gaseous As(OH)2, name: dihydroxoarsenic; ωB97M-V//ωB97X-D3(BJ) (remark: not checked against measurements); vertical IE: 7.79 eV; first adiabatic ionization energy: 7.46 eV; electron affinity (vertical): 0.22 eV; electron affinity (adiabatic): 0.78 eV; E(neutral) − E(anion) at the anion's equilibrium geometry: 1.03 eV
gaseous In(OMe)3, name: trimethoxoindium; B2GP-PLYP-D3(BJ)//ωB97X-D3(BJ) (remark: not checked against measurements); vertical IE: 10.02 eV; first adiabatic ionization energy: 8.99 eV; electron affinity (vertical): 0.32 eV; electron affinity (adiabatic): 1.47 eV; E(neutral) − E(anion) at the anion's equilibrium geometry: 2.60 eV
gaseous SiClBr2I, name: dibromochloroiodosilane; B2GP-PLYP-D3(BJ)//ωB97X-D3(BJ); vertical IE: 9.95 eV; first adiabatic ionization energy: 9.68 eV
gaseous BFI2, name: fluorodiiodoborane; B2GP-PLYP-D3(BJ)//ωB97X-D3(BJ); vertical IE: 9.58 eV
gaseous Hf(NH2)(NMe2)2, name: amidobis(dimethylamido)hafnium; B2GP-PLYP-D3(BJ)//ωB97X-D3(BJ) (remark: not checked against measurements); vertical IE: 5.51 eV; first adiabatic ionization energy: 5.37 eV; electron affinity (adiabatic): 0.25 eV; E(neutral) − E(anion) at the anion's equilibrium geometry: 0.43 eV
gaseous SrO, name: strontium monoxide; ωB97M-V//ωB97X-D3(BJ) (remark: not checked against measurements); vertical IE: 6.33 eV; first adiabatic ionization energy: 6.24 eV; electron affinity (vertical): 0.63 eV; electron affinity (adiabatic): 0.66 eV; E(neutral) − E(anion) at the anion's equilibrium geometry: 0.72 eV
gaseous PMe2(NHMe), name: dimethyl(methylamino)phosphine; B2GP-PLYP-D3(BJ)//ωB97X-D3(BJ) (remark: not checked against measurements); vertical IE: 8.45 eV; first adiabatic ionization energy: 7.22 eV
gaseous Mo(vinyl)F5, name: pentafluoro(vinyl)molybdenum; r²SCAN-D4//ωB97X-D3(BJ) (remark: not checked against measurements); vertical IE: 10.98 eV; adiabatic IE with rearrangement upon ionization: 8.67 eV; electron affinity (vertical): 2.58 eV; electron affinity (adiabatic): 3.29 eV; E(neutral) − E(anion) at the anion's equilibrium geometry: 3.53 eV